Computed values

Dy5Tl3 [No. 193] by r2SCAN → volume 28.8 Å³/atom